Calculated properties

Task: estimate the HSE06 result for the (110) surface of Ba2CaMoO6 in Fm-3m (ending in 2 O over Ba2CaMoO2, from the bulk band edges).
Answer: ionization energy 6.31 eV

Q: What does r2SCAN with HSE06 band edges give for C on O's site in Zn4P6ON12 in I-43m?
A: The unpaired electrons (charge +1) is 3, the unpaired electrons (charge 0) is 2, the unpaired electrons (charge -1) is 1 and the unpaired electrons (charge -2) is 0.00.

Q: What does HSE06 give for the C(O)-N(O) associate in monoclinic gallium sesquioxide (remark: C_O–N_O(+4) may not be converged; the host may rearrange around C_O–N_O(+4); shallow levels aren't counted)?
A: The highest stable charge is 4 e.

Task: estimate the r2SCAN result for a dilute Ga dopant in tetragonal ZrCuSiAs in P4/nmm, #129 (remark: it replaces Si).
Answer: heat of solution at saturation 0.73 eV and change of volume 1.5 Å³ per solute atom